Compound & Symmetry & Method & Atomic volume [Å3/atom] \\
\hline
Ag2CdSnTe3Se & Cm & r2SCAN+rVV10 & 31.8 \\